Simulation summary

r2SCAN+rVV10 gives B2BiAs in #115 a net magnetic moment of 0.00 μB/atom.
Boltzmann transport with scattering in proportion to the density of states (r2SCAN's bands fitted to HSE06's, with spin-orbit coupling) gives Cu2HgSiS4 in #121 (temperature: 600, bands: hse06, doping: 21) a Seebeck coefficient with 10²¹ holes per cm³ at 600 K, with scattering in proportion to the density of states of 104 μV/K.
r2SCANh gives InGa2N3 in #9 a formation energy of -0.46 eV/atom.
r2SCAN with the gap of HSE06, with independent particles gives Y2AlTeSeBr3Cl2 in #5 a film's extinction coefficient k at 193 nm of 1.15 and a film's refractive index n at 193 nm of 2.19.
r²SCAN gives Nb6ON in #148 a density of 8.19 g/cm³, an energy above competing phases of 92 meV/atom, a cohesive energy of 6.63 eV/atom and a states at Fermi level of 0.56 per eV per atom.
r²SCAN gives Ba6HfO8 (5 1 1) in #225 a surface energy of 0.64 J/m2.
Experimentally, TaN (phase not stated) has a formation enthalpy of -58.2 kcal/mol (298 K). r²SCAN predicts that δ-tantalum nitride in #225 has a formation energy of -0.96 eV/atom.
r²SCAN gives ScW2C3 in #71 a density of 11.58 g/cm³, an energy above competing phases of 133 meV/atom, a cohesive energy of 7.38 eV/atom and a states at Fermi level of 0.35 per eV per atom.
Ziman's formula (on r2SCAN's electron-phonon coupling, with PBEsol's spin-orbit correction) gives ordered ScHf0.5Ti0.5N2 in #166 (spin-orbit: if heavy) a rise of the phonon-limited resistivity with temperature at 300 K in r2SCAN, with any correction for spin-orbit coupling of 0.475 % per K.
r2SCAN+U gives MnAl2GeO6 in #146 a density of 4.92 g/cm³.
Boltzmann equation in r2SCAN gives double perovskite Eu2HoTaO6 a share of the lattice thermal conductivity that is tunnelling between modes at 300 K by the Boltzmann equation in r2SCAN of 10.44 % and a mean width of the phonons, as a share of their frequency, in r2SCAN at 300 K of 2.9 %.
r2SCAN, from the Fermi surface predicts that HfTi3 in P63/mmc has a mean plasma frequency of 3.60 eV.